DFT results

amorphous SiOₓ with x = 1.5 (modelled as Si44O66), one Ar atom, at one cell's lowest site, centred 3.26 Å from the nearest atom of the undisturbed glass, closest contact Ar to O 3.27 Å, at rest by r²SCAN+rVV10 (remark: the glass is a bond-switching model) => Bader charge on Ar 0.00 e, largest shift in position of a host atom 0.03 Å, E$_{strain}$ (glass) 0.00 eV